Calculated properties

Task: estimate the r2SCAN+D3(BJ) result for La_Sr in trigonal Na2SrO2 (P-3m1) (1 out of 6).
Answer: substitution energy 0.44 eV

Task: estimate the r2SCAN+D3(BJ)-ATM+SOC result for neutral Au_Si in hexagonal YAuSi (P6_3/mmc) (24-atom supercell, referenced to the pure elements) (remark: doubtful: it includes the strain energy of another functional's geometry).
Answer: E_f 0.82 eV

Task: estimate the BEEF-vdW result for neutral V_Bi (site 2 of 2) in rhombohedral La8Bi4SbTe3 (R-3m) (32-atom supercell, referenced to the pure elements) (remark: doubtful: it includes the strain energy of another functional's geometry).
Answer: E_f 3.21 eV

Task: estimate the WC result for tetragonal Zr4NO (I4_1md).
Answer: average DOS within approximately ±0.4 eV of the Fermi level 0.490 states/eV per atom